Computed values

compound & space group & case & method & remark & result & measured \\
\hline
Ti5In3 & Cmmm & - & PET-OMat-S (machine-learned potential) & - & shear modulus (Hill average) 34.43 GPa; Young's modulus (Hill average) 91.94 GPa; Poisson's ratio (Hill average) 0.335; longitudinal speed of sound in a polycrystal 4.639 km/s; transverse speed of sound in a polycrystal 2.310 km/s; elastic Debye temperature 290.3 K & - \\
Cr4CN & I-4m2 & - & MACE-MPA-0 (machine-learned potential) & - & shear modulus (Hill average) 93.39 GPa; Young's modulus (Hill average) 245.2 GPa; elastic constant C11 530.9 GPa; elastic constant C12 139.4 GPa; elastic constant C13 115.3 GPa; elastic constant C33 271.5 GPa & - \\
plutonium monosulfide (PuS) & P6$_3$/mmc & starting model isostructural with NiAs & SevenNet-0 (machine-learned potential) & doubtful: it relaxed to a cell whose proportions differ from the given one's by over 8% & shear modulus (Hill average) 27.80 GPa; Young's modulus (Hill average) 72.53 GPa; energy relative to the Pm-3m structure -78.42 meV/atom; Poisson's ratio (Hill average) 0.304; longitudinal speed of sound in a polycrystal 3.115 km/s; transverse speed of sound in a polycrystal 1.651 km/s & - \\
MgY$_5$Mn$_3$Ni$_3$ & Imm2 & - & MACE-MPA-0 (machine-learned potential) & - & shear modulus (Hill average) 27.23 GPa; Young's modulus (Hill average) 70.32 GPa; Poisson's ratio (Hill average) 0.291; longitudinal speed of sound in a polycrystal 4.095 km/s; transverse speed of sound in a polycrystal 2.223 km/s; elastic Debye temperature 270.6 K & - \\
NbCuAl & Imma & - & PBEsol & - & shear modulus (Hill average) 103.7 GPa; Young's modulus (Hill average) 258.8 GPa; Poisson's ratio (Hill average) 0.248; longitudinal speed of sound in a polycrystal 6.599 km/s; transverse speed of sound in a polycrystal 3.818 km/s; elastic Debye temperature 520.1 K & - \\
SrCa$_4$Bi$_2$O$_2$ & Pmm2 & - & PBEsol & - & shear modulus (Hill average) 31.70 GPa; Young's modulus (Hill average) 79.15 GPa; Poisson's ratio (Hill average) 0.248; longitudinal speed of sound in a polycrystal 4.251 km/s; transverse speed of sound in a polycrystal 2.459 km/s & - \\
Ti$_3$Ni$_2$In$_3$ & P$\bar{6}$2m & - & SevenNet-0 (machine-learned potential) & - & shear modulus (Hill average) 23.78 GPa; Young's modulus (Hill average) 66.54 GPa; elastic constant C11 151.4 GPa; elastic constant C12 102.6 GPa; elastic constant C13 95.90 GPa; elastic constant C33 116.4 GPa & - \\
CrPt$_5$As & P4/mmm & - & PET-OMat-S (machine-learned potential) & - & shear modulus (Hill average) 61.85 GPa; Young's modulus (Hill average) 166.3 GPa; elastic constant C11 244.6 GPa; elastic constant C12 155.1 GPa; elastic constant C13 142.1 GPa; elastic constant C33 238.1 GPa & - \\
Sr2ZrPdO6 & Fm-3m & - & MACE-MPA-0 (machine-learned potential) & - & shear modulus (Hill average) 65.22 GPa; Young's modulus (Hill average) 169.1 GPa; elastic constant C11 264.9 GPa; elastic constant C12 74.97 GPa; elastic constant C44 50.51 GPa; Poisson's ratio (Hill average) 0.296 & - \\
Ta2RuAl3 & P63/mmc & - & MACE-MPA-0 (machine-learned potential) & - & shear modulus (Hill average) 82.95 GPa; Young's modulus (Hill average) 216.0 GPa; elastic constant C11 278.8 GPa; elastic constant C12 132.6 GPa; elastic constant C13 129.8 GPa; elastic constant C33 293.3 GPa & - \\
LiCuAlGaSe$_4$ & Aem2 & - & PET-OMAD-S (machine-learned potential) & - & shear modulus (Hill average) 21.94 GPa; Young's modulus (Hill average) 57.89 GPa; highest zone-centre vibration of the computed cell 387.4 cm⁻¹; energy relative to the I-4 order -1.255 meV/atom; Poisson's ratio (Hill average) 0.319; longitudinal speed of sound in a polycrystal 4.250 km/s & - \\
LiAu$_5$ & P2/m & - & MACE-MPA-0 (machine-learned potential) & - & shear modulus (Hill average) 25.41 GPa; Young's modulus (Hill average) 70.79 GPa; Poisson's ratio (Hill average) 0.393; longitudinal speed of sound in a polycrystal 3.017 km/s; transverse speed of sound in a polycrystal 1.268 km/s; elastic Debye temperature 164.9 K & - \\
Ta$_7$Mo & R$\bar{3}$m & - & EAM (force field) & - & shear modulus (Hill average) 73.44 GPa; Young's modulus (Hill average) 196.3 GPa; elastic constant C11 306.8 GPa; elastic constant C12 152.8 GPa; elastic constant C13 140.3 GPa; elastic constant C33 317.6 GPa & - \\
CaMn$_2$NP & Cmcm & - & MACE-MPA-0 (machine-learned potential) & - & shear modulus (Hill average) 70.77 GPa; Young's modulus (Hill average) 178.3 GPa; Poisson's ratio (Hill average) 0.260; longitudinal speed of sound in a polycrystal 6.603 km/s; transverse speed of sound in a polycrystal 3.761 km/s; elastic Debye temperature 530.1 K & - \\
V$_6$SnPb & Pm$\bar{3}$ & - & SevenNet-0 (machine-learned potential) & - & shear modulus (Hill average) 41.65 GPa; Young's modulus (Hill average) 114.1 GPa; elastic constant C11 216.9 GPa; elastic constant C12 109.8 GPa; elastic constant C44 35.17 GPa; Poisson's ratio (Hill average) 0.369 & - \\
Cs2NpCl6 & Fm-3m & - & r2SCAN & doubtful & shear modulus (Hill average) 5.51 GPa; Young's modulus (Hill average) 14.17 GPa; elastic constant C11 16.53 GPa; elastic constant C12 8.19 GPa; elastic constant C44 6.65 GPa; Poisson's ratio (Hill average) 0.285 & - \\
tungsten dioxide (WO$_2$) & R3m & - & vdW-DF-cx & - & shear modulus (Hill average) 68.63 GPa; Young's modulus (Hill average) 171.4 GPa; elastic constant C11 561.2 GPa; elastic constant C12 187.8 GPa; elastic constant C13 14.85 GPa & - \\
HfTaNb & P3m1 & - & MACE-MPA-0 (machine-learned potential) & - & shear modulus (Hill average) 29.84 GPa; Young's modulus (Hill average) 83.59 GPa; elastic constant C11 176.3 GPa; elastic constant C12 127.8 GPa; elastic constant C13 114.7 GPa; elastic constant C33 197.1 GPa & - \\
CSe2 & Cmce & at 0.5 GPa & LDA & doubtful: it relaxed to a cell whose proportions differ from the given one's by over 8% & shear modulus (Hill average) 6.97 GPa; Young's modulus (Hill average) 18.27 GPa; Poisson's ratio (Hill average) 0.310 & - \\
chromium titanium aluminum carbide (TiCr$_2$AlC$_2$) & P6$_3$/mmc & - & MACE-MPA-0 (machine-learned potential) & - & shear modulus (Hill average) 137.3 GPa; Young's modulus (Hill average) 338.2 GPa; elastic constant C11 408.4 GPa; elastic constant C12 104.2 GPa; elastic constant C13 137.5 GPa; elastic constant C33 319.8 GPa & shear modulus 133 GPa (ceramic), Young's modulus 315 GPa (ceramic) \\
Y$_2$TeS & R3m & - & PET-MAD-S 1.6 (machine-learned potential) & - & shear modulus (Hill average) 44.47 GPa; Young's modulus (Hill average) 110.8 GPa; energy relative to the P63/mmc structure 21.46 meV/atom; Poisson's ratio (Hill average) 0.246; longitudinal speed of sound in a polycrystal 4.859 km/s; transverse speed of sound in a polycrystal 2.821 km/s & - \\
FeRh$_4$AuGa$_2$ & P4/mmm & - & PET-OMat-S (machine-learned potential) & - & shear modulus (Hill average) 53.04 GPa; Young's modulus (Hill average) 145.3 GPa; elastic constant C11 270.8 GPa; elastic constant C12 110.8 GPa; elastic constant C13 175.7 GPa; elastic constant C33 212.8 GPa & - \\
InGaAl5As7 & R3m & on the lattice of InGaAl5P7 & PBEsol & - & shear modulus (Hill average) 36.12 GPa; Young's modulus (Hill average) 97.50 GPa; elastic constant C11 165.7 GPa; elastic constant C12 83.76 GPa; elastic constant C13 74.58 GPa & - \\
osmium tetroxide (OsO$_4$) & I$\bar{4}$2m & - & LDA+U & - & shear modulus (Hill average) 13.96 GPa; Young's modulus (Hill average) 34.88 GPa; elastic constant C11 40.76 GPa; elastic constant C12 6.01 GPa; elastic constant C13 18.51 GPa & - \\